First-principles data

compound	symmetry	system	functional	remark	result
ditantalum silicide (Ta2Si)	I4/mcm	biaxial ε_∥ = +3%, (001) plane	PET-OMAD-S (machine-learned potential)	-	atomic volume 16 A^3/atom
AuNi2In	I-4m2	-	DFT (PBEsol)	-	resistivity ρ at 300 K 8 μΩ cm
KMnTe2	I-4m2	-	hybrid DFT (HSE06)	-	density of states N(E) averaged over approximately E_F ± 0.2 eV 0.300 states/eV per atom; spin polarization ratio near the Fermi energy 100 %; largest on-site spin moment 4.266 μ_B
YTi3	P63/mmc	-	AM05	-	atomic volume 20 A^3/atom
MoCr7	I4/mmm	-	DFT (PBEsol)	-	density of states N(E) averaged over approximately E_F ± 0.2 eV 0.724 states/eV per atom
Sb2S3	Pmn21	-	r2SCAN+D3(BJ)	-	frequency of the lowest Γ-point optical mode (negative values denote imaginary frequencies) 33.82 1/cm
MoCl6	P-31m	at 2 GPa	optB86b-vdW	without LO-TO splitting	highest phonon wavenumber at q = 0 (without LO–TO splitting) 388 1/cm
ordered Ga0.5Al0.5BAsP	Pm	-	hybrid DFT (HSE06)	-	ρ_calc 4.041 g/cm3; mean nearest-neighbor separation 2.119 Å; lattice parameter a 6.235 Å; cell parameter along the b axis 3.602 Å; unit-cell parameter c 6.391 Å; angle β between the conventional lattice vectors a and c 109.1 degrees
GeBiTe2Se	C2	(001) biaxial strain, ε_∥ = +1%, ε_⊥ = 0	PET-OMat-S+D3(BJ) (machine-learned potential)	-	E_strain 1.471 meV atom⁻¹; average in-plane stress (σ_xx + σ_yy)/2 (tensile > 0) 0.712 GPa
HgBe3S2Te2	P3m1	-	r2SCAN+SOC	-	E_form -0.5 eV per atom
MoHf2C3	P3m1	-	OFR2	-	calculated band gap 0.0 eV
MoSi5C6	P3m1	-	GFN1-xTB (tight binding)	-	frequency of the lowest Γ-point optical mode (negative values denote imaginary frequencies) 83.00 1/cm